First-principles data

At the ωB97M-V//r2SCAN+rVV10 level, H2O adsorbed on a full inhibitor layer of benzotriazole (bound by benzotriazole + OH* → C6H4N3* + H2O; 4.2 per nm²) on amorphous HfO2 with 6.7 OH/nm² (A = 1.19 nm² per cell) (remark: r2SCAN+rVV10 missed its lab check on layers' densities and losses; one patch of a glass that a learned potential made) shows a non-dissociative adsorption energy (negative if bound) of -1.07 eV.